*CH3OH → *CH2OH + *H on CO*-precovered Rh(211), 9.4 CO* nm⁻² (simulation cell of 1.07 nm² in the surface plane) was studied in optB88-vdW//rev-vdW-DF2 (remark: not checked against measurements), where its ΔE of reaction with adsorbates at infinite separation equals 0.81 eV.

Within r2SCAN on HSE06 geometries, C on O's site next to La on Al's site in α-Al2O3 in R-3c (charge -1, spin 1/2, about C1 symmetry, nucleus: O with 3 Al at 1.80 to 1.93 Å and 1 La at 2.19 Å, 4.26 Å from the atom with the most spin) (remark: in a test radical the isotropic part was over 25% off the all-electron value) is found to have a ¹⁷O A_iso of -8.76 MHz and a ¹⁷O anisotropic HFCC A_aniso (A∥ = A_iso + 2A_aniso) of -2.71 MHz.

Within DFT (r2SCAN), an O atom (bonded to 2 In and 1 Ga; 2.91 Å from the defect) at an O vacancy with one H 4.2 Å away (charge -1; as H on metal; the missing O was bonded to 2 In and 2 Ga; the metals nearest to the vacant site are In at 1.6 Å, Zn at 1.8 Å, Ga at 1.9 Å, Ga at 3.1 Å and Ga at 3.6 Å) in a-InGaZnO (In:Ga:Zn = 2:3:1) (remark: not checked against measurements; a learned potential made the glass; it may ionize in a larger cell; metals trap two of the electrons, and in HSE06 such forms are almost never as stable as charge +1; without the cell's charged background, about 0.2 eV higher per unit of positive charge; with the core hole its sign may differ) is found to have an O 1s binding energy shift without final-state effects, relative to the O average in the defect-free film of -0.21 eV and an initial-state oxygen 1s core-electron binding energy minus that of the same atom without the defect of -0.04 eV.

Ca-vacancy-assisted migration of Ca-site Mg in cubic CaF2 (path: the lowest for long-range travel, charge -2) was studied in DFT (r2SCAN) (remark: not checked against measurements), where its lowest principal value of the elastic dipole difference, saddle point minus orientation-averaged ground state (positive = expansive) equals -2.2 eV, its middle eigenvalue of ΔP = P_saddle − ⟨P_ground state⟩, with ⟨ ⟩ the average over orientations (positive for lattice expansion) equals 8.2 eV and its max. principal value of the migration dipole tensor, transition state minus orientational average of the ground state (> 0 for expansion) equals 14.1 eV.

Within r2SCAN+rVV10 with PBEsol's Born charges and ε∞, a (001) superlattice composed of the perovskites SrTiO3 and SrZrO3 (2 and 2 cation planes in turn, stress-free, space group Pmc21, pseudocubic axes a ≤ b, single domain at 0 K and fixed strain) (remark: this method missed its lab check; the cell is polar, so this may be a frozen ferroelectric's response; omits the quantum motion that keeps real SrTiO3 non-polar) is found to have a lowest principal static k-value of 32.4, a median eigenvalue of the static permittivity tensor εs of 39.3 and an ε_static (largest eigenvalue) of 49.8.

Within HSE06 on r2SCAN+rVV10 geometries, polar o-ZrO2 with 6.25% of the cations replaced by Sr and 3.12% of the O sites left vacant as compensation (in-plane lattice fixed to the polar phase's (001) plane at 0% biaxial strain, most stable orientation of this phase, one Zr30Sr2O62 special quasirandom structure) (remark: not checked against measurements) is found to have a ΔE relative to the polar Pca2_1 film of 0.0 meV per formula unit.

Within HSE06 + transition-state theory with r2SCAN prefactors, interstitial hydrogen in amorphous indium tungsten oxide (In:W = 5:1) (independent structural model 6 with 165 atoms) (remark: a learned potential made the glass; the activation energy is too high, to judge by measurements on In-Ga-Zn oxides) is found to have a lg(D / cm² s⁻¹) at 100 °C for q = +1 of -19.7, a lg(D / cm² s⁻¹) at 200 °C for q = +1 of -15.5, a lg(D / cm² s⁻¹) at 300 °C for q = +1 of -12.8 and a lg(D / cm² s⁻¹) at 400 °C for q = +1 of -10.9.

An O atom (bonded to 2 In and 1 Ga; to 3 In and 1 Ga without the defect; 2.56 Å from the defect) at an O vacancy holding one H (charge +1; as H on metal; the missing O was bonded to 4 In; nearest metals In at 2.0 Å, In at 2.5 Å, In at 2.6 Å, In at 3.4 Å and In at 4.2 Å) in amorphous In-Ga-Zn oxide (In:Ga:Zn = 10:1:1) was studied in DFT (r2SCAN) (remark: not checked against measurements; a learned potential made the glass; without the cell's charged background, about 0.2 eV higher per unit of positive charge; with the core hole its sign may differ), where its O 1s binding energy shift without final-state effects, relative to the O average in the defect-free film equals -0.25 eV and its initial-state oxygen 1s core-electron binding energy minus that of the same atom without the defect equals -0.20 eV.

Within RPBE//r2SCAN+rVV10, the reaction Hf(NMe2)* + F* + HNMe2(g) → Hf(NMe2)2* + HF(g) at a top Hf atom (originally bonded to 6 F) on amorphous-phase HfOF2 (lateral cell area of 1.39 nm²) (remark: not checked against measurements; one site of one small amorphous model) is found to have a reaction energy for uptake of the ligand of 1.72 eV.

Within PBE0-D3(BJ)//ωB97X-D3(BJ), the product complex of the gas-phase ligand exchange HfH3Cl + SiH4 → HfH4 + SiH3Cl (singlet) (remark: not checked against measurements) is found to have a H(298 K) − ΣH(free reactants, 298 K) of 79.6 kJ/mol.

V_O defect in amorphous SnO2 was studied in hybrid DFT (HSE06) (remark: a learned potential made the glass; not checked against measurements; the RPA puts such levels lower in energy; some of its traps are shallow in r2SCAN, and may ionise in a larger cell; at some sites another trap is over 1 eV lower), where its σ[ε(+2/0)], site-to-site equals 0.59 eV, its standard deviation of the (+2/0) charge transition level over sites, after any downhill hop in each charge state equals 0.54 eV and its std. dev. over sites of the (+2/0) charge-state transition level, both charges at a fixed site equals 0.53 eV.

Within PBEsol on rescaled r2SCAN geometries, a free-standing (101) slab, 0.36 nm thick, of Ru2Al3 in #139 (6 atomic layers, symmetric Al termination, as-cut d12 = 0.58 Å to the subsurface Al layer, T = 300 K, I ∥ [1-1-1]) (remark: not checked against measurements; partly reconstructed from the ideal cut) is found to have a width-normalized ballistic conductance of 1.66 G₀/nm, a Sharvin conductance per unit cross section GSh/A of 0.358 ×10¹⁵ S/m², a Sharvin conductance per unit area relative to the bulk value of 1.08 and a conductivity relative to bulk at the same constant relaxation time of 0.742.

SiC in #186 (WZ, (0001)[2-1-10] shear loading, other σij = 0) was studied in DFT (r2SCAN), where its effective elastic constant of the slowest sound wave at shear strain γ = 28% equals 44.3 GPa.

Within rev-vdW-DF2, the CH3C(CH2)OH/Ir(100) adsorption system (remark: this method missed its lab check on binding energies) is found to have a harmonic-oscillator adsorption free energy at 10 Pa, 200 °C of -0.44 eV, a harmonic-oscillator adsorption free energy at 10 Pa, 300 °C of -0.16 eV and a harmonic-oscillator adsorption free energy at 10 Pa, 400 °C of 0.12 eV.

Within r2SCAN+rVV10, Si0.5Ge0.5(100) with the buckled-dimer p(2×2) reconstruction, originally bare, with an adsorbed H density of 13.1 atoms nm⁻² (lateral cell area of 1.23 nm²) (remark: a rebuilt layer, which a real surface needn't reach; from a provisional projection; one random arrangement of the alloy) is found to have a mean ICOHP of the intact back bonds to Ge, Si before the modification (surface Ge bonded to 1 H of the added atoms) of -4.79 eV and a mean ICOHP of the intact back bonds to Ge, Si after the modification (surface Ge bonded to 1 H of the added atoms) of -5.35 eV.

Within DFT (r2SCAN), S substituted on the Co sublattice at the Si-terminated CoSi2(111) ‖ N-terminated WC-type TaN(0001) coincidence interface (on the most loosely packed Co site, 0.86 nm²/solute, 7:12 matched surface cells, rotated 10.9°, TaN strained by -2.2%/-2.2%) (remark: not checked against measurements; an idealized interface, with no sites tried inside the TaN; a lower structure may exist; the clean interface may be only metastable) is found to have an E_seg relative to a substitutional site in bulk CoSi2 (negative if bound) of -0.42 eV.

an added N atom at a regular Ge-Ge bond near the GeO2/Ge(001) interface (located in Ge, interface 1 at a distance of 1.1 Å) was studied in HISS (remark: one site in one model; a nearby site is lower; a lower state of another sort isn't counted; not checked against measurements), where its N binding energy with respect to the isolated atom, Fermi energy at the conduction-band edge of Ge (positive if binding is favourable) equals 3.40 eV.

(Be, Sn) co-doped layered hexagonal GaN with 25% Be and 25% Sn on the cation sites, layers held flat (zero stress, one Ga24Be12Sn12N48 special quasirandom structure (SQS)) was studied in r2SCAN+rVV10 (remark: not checked against measurements), where its cell parameter a equals 3.269 Å and its lattice constant c equals 4.893 Å.

Within PBEsol + harmonic transition-state theory on rescaled r2SCAN geometries and vibrations, Br diffusing interstitially in Ta2N in #162 (along [001], the slowest diffusion direction) (remark: not checked against measurements; the lowest interstitial has a host atom off its site, which may take a high barrier to reach; in the undisturbed crystal it would dissolve less, bind to vacancies more strongly and perhaps move faster; the small cell strains the interstitial, raising its energy; the small cell strains the saddle, raising its energy; most of the impurity would be trapped at vacancies, so a measured diffusivity would be lower; reaching this path from the most stable site may cost more) is found to have a log₁₀ D (D in m²/s) at 100 °C of -39.3, a log₁₀ D (D in m²/s) at 400 °C of -24.9, a log₁₀ D (D in m²/s) at 800 °C of -18.2, an apparent activation energy of the diffusion coefficient at 400 °C of 2.39 eV and a log₁₀ of the diffusivity prefactor in m²/s at 400 °C of -7.0.

Within RPBE//rev-vdW-DF2, the reaction Ni(tmeda)Cl2(g) + 8/3 SiH3CH3(g) → NiSi2(s) + tmeda(g) + 2/3 SiHCl3(g) + 4/3 C2H4(g) + 5 H2(g) (tmeda: tetramethylethylenediamine) (remark: this method missed its lab check, putting depositions too far uphill) is found to have an electronic reaction energy ΔEr of 0.31 eV, a ΔG at 200 °C with each gas at 1 bar of -2.63 eV, a ΔG at 300 °C with each gas at 1 bar of -3.13 eV and a ΔG at 400 °C with each gas at 1 bar of -3.65 eV.

The Zr-Ta pair (ZrHf–TaHf) in monoclinic HfO2 in #14 (charge 0, spin 1/2, about C1 symmetry, nucleus: Hf with 7 O at 2.04 to 2.26 Å, 3.29 Å from the atom with the most spin) was studied in hybrid DFT (HSE06) (remark: hardly checked against measurements for such a metal; the isotropic part lacks core polarization), where its ¹⁷⁷Hf isotropic hyperfine parameter a_iso equals 7.29 MHz and its axial part (A∥ − A_iso)/2 of the ¹⁷⁷Hf hyperfine tensor equals 0.27 MHz.

Within r2SCAN ΔSCF on r2SCAN+rVV10 geometries, an N atom (in C6H18HfN3; bonded to 2 C and Hf, and to Pt of the surface) of the adsorbed product of the step Hf(NMe2)4 → Hf(NMe2)3* + NMe2* on bare Pt(111) slab (adsorption density 0.94 nm⁻²) (remark: its lab check passed, but had no case like this; the program warned about the relaxation's electronic state; the product may have lower forms) is found to have a N 1s core-level binding energy relative to EF (calibrated against one experimental peak) of 398.31 eV.

O on P's site next to Te on P's site in zinc-blende GaP in F-43m (charge +1, spin 1/2, about C1 symmetry, nucleus: Ga with 4 P at 2.36 Å, 3.87 Å from the atom with the most spin, the lower in isotropic coupling's size of 2 such) was studied in r2SCAN on HSE06 geometries (remark: this charge is never the stable one), where its local spin population from Voronoi analysis equals 0.021 electrons.

a bilayer of MoSiGeN4 (N-Ge-N-Mo-N-Si-N from the bottom) on WSi2N4 in AbBcBbA BcCaCcB stacking (stacking sequence read from the bottom up, capital letters denote anions, lattice-matched by strain) was studied in rev-vdW-DF2 with spin-orbit coupling (remark: not checked against measurements), where its absolute Γ-point VBM position (referenced to the vacuum above) equals -4.595 eV, its share of the VBM partial charge density in layer 1 from the bottom equals 99 %, its share of the VBM partial charge density in layer 2 from the bottom equals 1 %, its conduction band edge at K with respect to the vacuum level above the slab equals -3.957 eV, its contribution of layer 1 from the bottom to the conduction band minimum equals 0.00 % and its contribution of layer 2 from the bottom to the conduction band minimum equals 100 %.

Within PBEsol ΔSCF on HSE06 geometries, an Al atom (bonded to 3 O at 1.72 to 1.82 Å and 1 N at 1.90 Å; bonded to the added N; 0.6 Å into the amorphous InGaZn4O7 from the interface) at an O vacancy with added N (charge -1; 0.9 Å into the amorphous InGaZn4O7 from the interface) in a stack of amorphous Al2O3 on amorphous InGaZn4O7 (remark: atoms' shifts narrowly missed their lab check; one small model of the interface; the frozen core made Al's shifts 12% off in test molecules; includes this model's interface dipole) is found to have an Al 2p XPS peak shift toward higher binding energy from the average position inside the amorphous Al2O3 before the defect is introduced of -1.07 eV, an Al 2p initial-state shift with respect to the average binding energy in the interior of the amorphous Al2O3 without the defect of -0.74 eV and a final-state term in ΔEB(Al 2p), taking the interior mean of the defect-free amorphous Al2O3 as zero of -0.33 eV.

CH3CH(CH3)NCCH3(ads) → CH3C(CH3)NCCH3(ads) + H(ads) on Al-terminated Ni2Al3(10-11) was studied in r2SCAN+rVV10//rev-vdW-DF2 (remark: the same calculation in rev-vdW-DF2 missed its lab check), where its activation energy from the adsorbed reactant equals 1.27 eV.

Within HSE06 on r2SCAN geometries, an O atom (neighbours Ga at 1.92 Å (which has 5 O), In at 2.06 Å (4 O), Zn at 2.07 Å (4 O), Zn at 2.08 Å (4 O); 3.68 Å from the defect) at an O vacancy holding one H (charge 0; as H on metal; the missing O was bonded to 3 In and 1 Zn; nearest metals In at 2.0 Å, In at 2.1 Å, In at 2.4 Å, Zn at 2.5 Å and Zn at 3.5 Å) in a-InGaZnO (In:Ga:Zn = 2:1:1) (remark: not checked against measurements; a learned potential made the glass; it may ionize in a larger cell; this form is never the stable one in HSE06) is found to have a ¹⁷O isotropic hfcc of -47.8 MHz, an oxygen-17 principal hyperfine parameter A of smallest magnitude of -37.7 MHz, an intermediate-magnitude principal value of the ¹⁷O hyperfine tensor of -37.9 MHz and a principal ¹⁷O HFCC (largest in magnitude) of -67.7 MHz.

H loss from adsorbed SiH3N(CH3)2 to give SiH2N(CH3)2* and H* on the Co/Si termination of CoSi(100) after preadsorption of 3.4 CH2CHCH2/nm² (simulation cell of 1.17 nm² in the surface plane) was studied in harmonic transition-state theory on r2SCAN+rVV10//rev-vdW-DF2 (remark: the same calculation in rev-vdW-DF2 missed its lab check on clean surfaces' barriers; an adsorbed state may be short-lived; it may split as it lands; the barrier may be too high, as the path starts above the reactants' lowest state; the layer rearranges into a higher form than its reference, and a lower one may exist; the slab's lower magnetic state isn't used; may be too fast, as any rise to the separated fragments isn't counted), where its decadic logarithm of the forward rate coefficient in s⁻¹ at 200 °C equals 8.6, its decadic logarithm of the forward rate coefficient in s⁻¹ at 300 °C equals 9.3 and its decadic logarithm of the forward rate coefficient in s⁻¹ at 400 °C equals 9.8.

Within r2SCAN+rVV10, the etch step (*O)3SiF + HF(g) + NH3(g) → (*O)2SiF2 + *OH + NH3(g) (HF breaking the Si-O back bond, with NH3 as the proton's relay; once the site has reacted with 1 HF) on bare siloxane-reconstructed α-quartz SiO2(0001) (periodic slab with a lateral area of 1.44 nm²) (remark: not checked against measurements) is found to have a coadsorption energy E_coads of both reactant molecules (negative = bound) of -1.06 eV, an E_rxn (non-interacting products minus non-interacting reactants) of -0.32 eV, a reaction energy ΔE at the most favourable site found (isolated reactants to isolated products) of -0.41 eV, an energy change on forming the adsorbed products from the separated reactants of -0.92 eV and a desorption energy of the gas-phase product of 0.60 eV.

Within binary-encounter-Bethe (BEB) theory on G0W0 levels//ωB97X-D3(BJ), gaseous Nb(O)H (name: hydridooxoniobium) (remark: not checked against measurements) is found to have a Maxwellian EII rate coefficient at kT_e = 2 eV of 6.5e-16 m³/s, a Maxwellian EII rate coefficient at kT_e = 3 eV of 3.7e-15 m³/s, a Maxwellian EII rate coefficient at kT_e = 5 eV of 1.8e-14 m³/s and a Maxwellian EII rate coefficient at kT_e = 10 eV of 7.1e-14 m³/s.

Within rev-vdW-DF2, a heterobilayer of HfSSe over HfSe2, stacked AbC BaC, with atomic planes S, Hf, Se from the bottom up in the upper layer (stacking sequence read from the bottom up, capital letters denote anions, lattice-matched by strain) (remark: not checked against measurements) is found to have a theoretical band gap of 0.4 eV.

Se incorporated on the O sublattice (SeO) in β-Ga2O3 in #12 (O site with Ga coordination number 3 and average bond distance 1.91 Å, supercell moment 0 μB for charge +2, 1 μB for charge +1) was studied in hybrid DFT (HSE06) (remark: a lower electronic state was found; one charge is never the lowest (negative U); one vibration describes it poorly; such values missed their lab check), where its Huang–Rhys factor on the q = +2 potential energy surface, starting from the q = +1 structure equals 41, its effective phonon energy ħΩ in charge state +2, along the +2/+1 configuration coordinate equals 51 meV and its effective phonon energy ħΩ in charge state +1, along the +2/+1 configuration coordinate equals 33 meV.